According to GGA-PBEsol, MoRh [#166] (-1% biaxial strain in the (0001) plane) has a mean atomic volume of 14 Å³ per atom. At the GGA-PBE level, CdMnO2 [R-3m] (+2.25% biaxial strain in the (0001) plane) (remark: not the ground state) shows a mean atomic volume of 13 Å³ per atom.